Within r²SCAN+rVV10, MoReSe$_4$ (P-6m2) is found to have a density of electronic states g(E) within roughly 0.2 eV on either side of the Fermi level of 0.392 states/eV per atom, a spin polarisation near the Fermi level of 60.20 % and a maximum local spin moment of 0.812 μ_B.